Calculations on an AgAsMoS(10-10) slab (P63mc) with r2SCAN+rVV10 yield a vacuum work function of 4.6 eV.

With DFT-r2SCAN, we obtain for NaSrNbVO6 (I4122) an energy above the lowest-energy combination of other phases of 43 meV/atom and a Fermi-level density of states of 0.10 per eV per atom.

Calculations on NbWMn4 (P63mc) with DFT-r2SCAN yield a volume per atom of 14 Å³ per atom.

Calculations on AsFTi2 (P4mm) with r2SCAN+rVV10 yield a maximum local moment m_max of 0.64 Bohr magnetons, a magnetisation μ0M of 0.08 T, an absolute spin polarisation at the Fermi level of 45 % and an E(lowest non-FM order) − E(FM) of 5 meV per magnetic atom.

Calculations on AgFeTe4Zn2 (I-42m) with r2SCAN+rVV10 yield a formation energy of -0.3 eV/atom.

With r2SCAN+rVV10, we obtain for Al7Te10 (R32) a total magnetic moment per atom of 0.0 μB/atom.

Calculations on Mg2Se4W (Cm) with r2SCAN+rVV10 yield a volume per atom of 22 Å³ per atom.

Calculations on GeLuNb (Pnma) with DFT-r2SCAN (remark: the magnetic order is undecided) yield a maximum local moment m_max of 0.14 Bohr magnetons, a magnetisation μ0M of 0.11 T, an absolute spin polarisation at the Fermi level of 19 % and an E(lowest non-FM order) − E(FM) of 3.4 meV per magnetic atom.

With DD-r2SCANH with spin-orbit coupling, we obtain for beta-Ag3O4V a calculated band gap of 2.5 eV.

With DFT-r2SCAN, we obtain for an AsFeGe3Ni3(10-1) slab (Pm) a surface energy γ of 1.4 J m-2.

With DFT-PBEsol, we obtain for a GeNiV(111) slab (Pnma) (spin polarization neglected) a surface energy γ of 2.0 J m-2.

With DFT-r2SCAN, we obtain for As2Cu2S3Zn (Amm2) a ρ_calc of 4.69 g/cc, an energy above the lowest-energy combination of other phases of 96 meV/atom, an E_coh of 3.31 eV/atom and a Fermi-level density of states of 0.23 per eV per atom.

Calculations on Mo5P3 (P63/mcm) with r2SCAN+rVV10 yield a total magnetic moment per atom of 0.0 μB/atom.

With DFT-r2SCAN, we obtain for AlFe2Os (Imma) a compression modulus of 207 GPa.

Calculations on BaGdO (P21/m) with DFT-r2SCAN yield a formation energy of -2.0 eV/atom.

Calculations on AgCuF6S (P1) with r2SCAN+rVV10 yield an E(lowest non-FM order) − E(FM) of -28 meV per magnetic atom.

With DFT-r2SCAN, we obtain for the (010) surface of Zr2ZnN (Cmcm) a surface energy γ of 1.7 J m-2.

With DFT-r2SCAN, we obtain for a Be2IrMn(111) slab (Fm-3m) a vacuum work function of 4.0 eV.

Calculations on Fe3HfNbRh (P63mc) with DFT-r2SCAN yield a compression modulus of 173 GPa.

With PBEsol+DMFT at 600 K with a fixed double counting, we obtain for AlMn2Si3Sn3 (Cmmm) a smaller of the magnetic-ion shares of the valence and conduction band edge states in DMFT, taken as 0 when no gap exists or a wide band sets it of 0.00 %.

With DFT-r2SCAN, we obtain for a Hf2Ni9Ti(10-11) slab (R-3m) (spin polarization neglected) a surface energy γ of 2.6 J m-2.

Calculations on Co3Ni3Cu (P2/m) with DFT-r2SCAN (remark: the magnetic order is undecided) yield a magnetisation μ0M of 1.20 T, an absolute spin polarisation at the Fermi level of 58 % and an E(lowest non-FM order) − E(FM) of 0.0 meV per magnetic atom.

Calculations on Cl7CoFeHo (C2) with r2SCAN+U+rVV10 yield a formation energy of -1.7 eV/atom.

With r2SCAN+rVV10, we obtain for Mn2S5Sc2 (C2/m) a maximum local moment m_max of 4.32 Bohr magnetons, a magnetisation μ0M of 0.00 T and an E(lowest non-FM order) − E(FM) of -48.2 meV per magnetic atom.

Calculations on O7Ta2Ti (I-4m2) with r2SCAN+rVV10 yield a calculated band gap of 2.1 eV.

With an optimally tuned hybrid (PBE-based, with a spin-orbit correction), we obtain for RbPO3 (C2/c) a calculated band gap indirectness (E_dir − Eg) from the optimally tuned hybrid of 0.00 eV.

Calculations on O5SiSnZn (Pnma) with r2SCAN+rVV10 yield a volume per atom of 12 Å³ per atom.

Calculations on FeSc3O6 (C2/c) with r2SCAN+U yield a formation energy of -3.4 eV/atom.

With DFT-r2SCAN, we obtain for AlMnPd (P63/mmc) a modulus of rigidity (G) of 53 GPa and a Young's modulus of 141 GPa.

With DFT-r2SCAN, we obtain for N2O3Ti4 (Immm) a ρ_calc of 4.70 g/cc, an E_coh of 6.45 eV/atom and a Fermi-level density of states of 0.473 per eV per atom.

Calculations on GaO4V2 (I41md) with r2SCAN+U yield a modulus of rigidity (G) of 79 GPa and a Young's modulus of 211 GPa.

Calculations on Mn3Pt (P63/mmc) with DFT-r2SCAN yield a formation energy of -0.5 eV/atom.